Simulation summary

One triplet O2 molecule in amorphous Si₄₀C₄₄H₆₀ (SiC:H, [H] = 42 at.%) (at the transition state in the bottleneck of one simulation cell, centered 1.3 Å from the nearest atom of the unperturbed glass, shortest contact O···H 2.06 Å) was studied in r2SCAN+rVV10 (remark: the glass is a bond-switching model; the search can miss sites where the gas takes an electron or reacts), where its Bader charge of the molecule equals -0.08 e, its share of the free molecule's spin that stays on it equals 0.97, its bond length in the molecule equals 1.226 Å, its largest displacement of an atom of the glass equals 1.36 Å and its strain energy of the glass equals 0.34 eV.